Simulation summary

Compound & Space group & Functional & V/N [Å³/atom] \\
\hline
Pb5 Pt2 & No. 166 & DFT-PBEsol & 26.4 \\
PdGeTe3 & C2/m & r²SCAN+rVV10 & 30.3 \\